Simulation summary

The (100) surface plane of InZnZr2 (I4/mmm) (4.3 Å thick film) was studied in BEEF-vdW, where its mean density of states in a window of roughly ±0.2 eV centred on EF equals 1.830 states/eV per atom.
The (100) surface of Ti2VC3 (I4/mmm) (4.5 Å film) was studied in GGA-PBEsol, where its computed band gap equals 0.00 eV.